Calculated properties

When a substitutional N impurity at the O site (4-fold site) in PbZrBa2O6 [I4/m] (dopant: N, 16.7%) is calculated with DFT (PBEsol), the net spin moment of the cell is 1 μB and the largest spin moment on one atom is 0.650 μB.
When V substituting for W in K2WO4 [P-1] (1 in 4) is calculated with LAK, the net spin moment of the cell is 1 μB and the largest spin moment on one atom is 0.359 μB.
When ordered Mg0.5Cd0.5Cu2 [I-4m2] is calculated with DFT (PBEsol), the density of states within about 0.4 eV of the Fermi level is 0.383 states/eV per atom and the energy of mixing from MgCu2 and CdCu2 in the Fd-3m structure is -24.10 meV/atom.
We ran DFT-LDA on the (10-11) face of GeSb2Se2Te2 [R-3m] (3.5 Å thin film) and found that its surface energy is 0.52 J/m2.
We ran DFT (PBEsol) on the (010) surface of alpha-TiO [C2/m] (4.1 Å film) and found that its mean distance to the nearest neighbour is 2.018 Å, its distance between the film's outermost nuclei is 2.458 Å and its shortest distance between two atoms is 2.010 Å.
When the (001) face of PtSrSi [P213] (13.1 Å thin film) is calculated with DFT (PBE), the surface energy is 1.13 J/m2.
When the (11-20) face of ordered AlP0.5As0.5 [R3m] (9.9 Å thin film) is calculated with SCAN, the electron affinity is 4.58 eV.
We ran DFT (PBEsol) on the (100) face of SnGeSi [C2/m] (12.4 Å slab, dangling bonds saturated with H) and found that its distance between the film's outermost nuclei other than H is 10.16 Å and its shortest distance between two atoms other than H is 2.390 Å.